Calculated properties

r2SCAN + spin-orbit coupling predicts that electrons in antiperovskite Sr3PbO (Pm-3m) (remark: The undoped crystal's own electrons and holes change the coefficient by 10 μV/K or more up to 10¹⁹ per cm³ at 300 K, up to 10²⁰ at 600 K and up to 10²⁰ at 900 K, and the second set's often at heavier doping and lower temperature too. Those values, of which some even have their sign reversed, hang on the gap, and on giving electrons and holes the same relaxation time. r2SCAN usually makes a gap too narrow. HSE06 gives these bands a gap of 0.02 eV) has a highest power factor over relaxation time (300 K) of 7.3 ×10¹⁰ W/(m K² s), a highest power factor over relaxation time (600 K) of 12 ×10¹⁰ W/(m K² s) and a highest power factor over relaxation time (900 K) of 23 ×10¹⁰ W/(m K² s).

HSE gives p-type transport in MoTmO4Cl (C2/m) a highest power factor over relaxation time (300 K) of 28 ×10¹⁰ W/(m K² s), a highest power factor over relaxation time (600 K) of 38 ×10¹⁰ W/(m K² s) and a highest power factor over relaxation time (900 K) of 43 ×10¹⁰ W/(m K² s).

HSE06 + spin-orbit coupling gives holes in SrGeF6 (Fm-3m) (remark: The holes are so heavy that they may hop rather than move in bands, which the calculation assumes) a highest power factor over relaxation time (300 K) of 20 ×10¹⁰ W/(m K² s), a highest power factor over relaxation time (600 K) of 20 ×10¹⁰ W/(m K² s) and a highest power factor over relaxation time (900 K) of 17 ×10¹⁰ W/(m K² s).

HSE06 + spin-orbit coupling gives electron transport in ThCaBr6 (Pmma) a highest power factor over relaxation time (300 K) of 4.4 ×10¹⁰ W/(m K² s), a highest power factor over relaxation time (600 K) of 6.9 ×10¹⁰ W/(m K² s) and a highest power factor over relaxation time (900 K) of 8.0 ×10¹⁰ W/(m K² s).

HSE06 + spin-orbit coupling gives p-type transport in rosiaite (lead metaantimonate) a highest power factor over relaxation time (with a coefficient of at least 100 microvolt per K, 600 K) of 22 ×10¹⁰ W/(m K² s).

r2SCAN + spin-orbit coupling gives electron transport in Dion–Jacobson Nb3Ba2CsO10 a highest power factor over relaxation time (300 K) of 3.7 ×10¹⁰ W/(m K² s), a highest power factor over relaxation time (600 K) of 7.2 ×10¹⁰ W/(m K² s) and a highest power factor over relaxation time (900 K) of 11 ×10¹⁰ W/(m K² s).

HSE06 + spin-orbit coupling predicts that electron transport in lithium fluorosulfonate (C2/m) has a highest power factor over relaxation time (300 K) of 3.3 ×10¹⁰ W/(m K² s), a highest power factor over relaxation time (600 K) of 9.1 ×10¹⁰ W/(m K² s) and a highest power factor over relaxation time (900 K) of 16 ×10¹⁰ W/(m K² s).

r2SCAN + spin-orbit coupling gives p-type transport in germanium ditelluride (I-42d) (remark: The undoped crystal's own electrons and holes change the coefficient by 10 μV/K or more up to 10¹⁹ per cm³ at 600 K and up to 10²⁰ at 900 K, and the second set's often at heavier doping and lower temperature too. Those values, of which some even have their sign reversed, hang on the gap, and on giving electrons and holes the same relaxation time. r2SCAN usually makes a gap too narrow. HSE06 gives these bands a gap of 0.61 eV) a highest power factor over relaxation time (300 K) of 7.5 ×10¹⁰ W/(m K² s), a highest power factor over relaxation time (600 K) of 25 ×10¹⁰ W/(m K² s) and a highest power factor over relaxation time (900 K) of 40 ×10¹⁰ W/(m K² s).

r2SCAN + spin-orbit coupling gives electron transport in SnCaF6 (R-3) a highest power factor over relaxation time (300 K) of 3.5 ×10¹⁰ W/(m K² s), a highest power factor over relaxation time (600 K) of 9.5 ×10¹⁰ W/(m K² s) and a highest power factor over relaxation time (900 K) of 16 ×10¹⁰ W/(m K² s).

r2SCAN + spin-orbit coupling gives p-type transport in AlGaCu2O4 (P-3m1) a highest power factor over relaxation time (300 K) of 57 ×10¹⁰ W/(m K² s), a highest power factor over relaxation time (600 K) of 86 ×10¹⁰ W/(m K² s) and a highest power factor over relaxation time (900 K) of 100 ×10¹⁰ W/(m K² s).

HSE06 + spin-orbit coupling predicts that holes in LiNbO3-type PbZnO3 (R3c) has a highest power factor over relaxation time (300 K) of 25 ×10¹⁰ W/(m K² s), a highest power factor over relaxation time (600 K) of 36 ×10¹⁰ W/(m K² s) and a highest power factor over relaxation time (900 K) of 39 ×10¹⁰ W/(m K² s).

HSE06 + spin-orbit coupling gives electron transport in Bi2YO4Cl (P4/mmm) a highest power factor over relaxation time (300 K) of 2.4 ×10¹⁰ W/(m K² s), a highest power factor over relaxation time (600 K) of 6.7 ×10¹⁰ W/(m K² s) and a highest power factor over relaxation time (900 K) of 12 ×10¹⁰ W/(m K² s).

HSE06 + spin-orbit coupling gives electron transport in Ga2Rh2Sr (Fddd) a highest power factor over relaxation time (300 K) of 75 ×10¹⁰ W/(m K² s), a highest power factor over relaxation time (600 K) of 150 ×10¹⁰ W/(m K² s) and a highest power factor over relaxation time (900 K) of 180 ×10¹⁰ W/(m K² s).

HSE06 + spin-orbit coupling predicts that electron transport in strontium selenate (P2_1/c) has a highest power factor over relaxation time (300 K) of 2.9 ×10¹⁰ W/(m K² s), a highest power factor over relaxation time (600 K) of 8.0 ×10¹⁰ W/(m K² s) and a highest power factor over relaxation time (900 K) of 14 ×10¹⁰ W/(m K² s).

r2SCAN + spin-orbit coupling gives electron transport in beta-aluminum titanate (Cmcm) a highest power factor over relaxation time (300 K) of 6.4 ×10¹⁰ W/(m K² s), a highest power factor over relaxation time (600 K) of 20 ×10¹⁰ W/(m K² s) and a highest power factor over relaxation time (900 K) of 27 ×10¹⁰ W/(m K² s).

r2SCAN + spin-orbit coupling gives p-type transport in MgAg2GeTe4 (I-42m) (remark: The undoped crystal's own electrons and holes change the coefficient by 10 μV/K or more up to 10¹⁸ per cm³ at 300 K, up to 10¹⁹ at 600 K and up to 10²⁰ at 900 K, and the second set's often at heavier doping and lower temperature too. Those values, of which some even have their sign reversed, hang on the gap, and on giving electrons and holes the same relaxation time. r2SCAN usually makes a gap too narrow. HSE06 gives these bands a gap of 0.60 eV) a highest power factor over relaxation time (with a coefficient of at least 100 microvolt per K, 300 K) of 5.1 ×10¹⁰ W/(m K² s) and a highest power factor over relaxation time (with a coefficient of at least 100 microvolt per K, 600 K) of 20 ×10¹⁰ W/(m K² s).